Computed values

Crystal	System	Theory	Remark	Energy difference from the AcBbA BcCaB-stacked bilayer [meV per unit cell]	Interlayer separation measured between the facing planes of atoms [Å]
a bilayer of α-In2Se3-type In2S3 (fourfold side down) on α-In2Se3-type In2S3 (fourfold side up) in AcBbA AbBcA stacking	at +4% biaxial strain, sites lettered from the bottom, anions in capitals	rev-vdW-DF2	not checked against measurements	113.08	3.761